Calculated properties

Compound, System, Method, Result
[MnF3(H2O)3]⁻(aq), "distorted octahedral, sextet", B3LYP-D4/C-PCM with no outer waters, Mn–F bond length 2.045 Å; Mn–OH2 bond length 2.390 Å
[MnF(OH)(H2O)4]⁺(aq), "octahedral, quintet", B3LYP-D4/C-PCM with no outer waters, Mn–F bond length 1.829 Å; bond distance between manganese and the hydroxyl oxygen 1.818 Å; d_min(Mn–OH2) 2.126 Å; longest Mn–OH2 bond length 2.164 Å